Simulation summary

According to HSE06 on r²SCAN geometries, a Zn atom (bonded to 4 O; 3.15 Å from the defect) at an O vacancy (charge +2; the missing O was bonded to 2 In and 2 Zn; nearest metals Zn at 2.0 Å, In at 2.2 Å, In at 2.5 Å, Zn at 2.6 Å and Ga at 3.1 Å) in amorphous InGaZnO4 (remark: such values missed their lab check; a learned potential made the glass; includes a lasting rearrangement of the glass) has a quadrupole coupling C_Q of ⁶⁷Zn of 20.0 MHz.

At the ωB97X-D3(BJ) level, gaseous IrF(CO)2 (name: dicarbonylfluoroiridium) shows a zero-point energy of 0.532 eV, a lowest harmonic wavenumber of 28 cm-1 and a highest harmonic wavenumber of 2192 cm-1.

At the r²SCAN+rVV10 level, one NH3 molecule in methyl-terminated OSG (SiCOH) with Me/Si = 1.0 (Si₂₂C₂₂O₃₃H₆₆ cell) (at one cell's bottleneck, centred 2.1 Å from the nearest atom of the undisturbed glass, closest contact H to H 2.14 Å, at the transition state) (remark: the glass is a bond-switching model; the gas only turns or shifts at the saddle; one of the path's saddles is unconfirmed, so the barrier may be too low; a lower path may be missing) shows a harmonic wavenumber of the guest with the glass held still (7th highest mode) of 400 cm-1, a harmonic wavenumber of the guest with the glass held still (8th highest mode) of 300 cm-1, a harmonic wavenumber of the guest with the glass held still (9th highest mode) of 230 cm-1, a harmonic wavenumber of the guest with the glass held still (10th highest mode) of 170 cm-1 and a harmonic wavenumber of the guest with the glass held still (11th highest mode) of 140 cm-1.

At the a collision-limit estimate on ωB97M-V//PBE0-D3(BJ) level, the gas-phase reaction Pt(CO)3(SMe2) → Pt(CO)2(SMe2) + CO (remark: not checked against measurements; at the collision or kT/h limit) shows a log10 of an upper bound on the high-pressure rate constant in s⁻¹ (400 °C) of 13.1.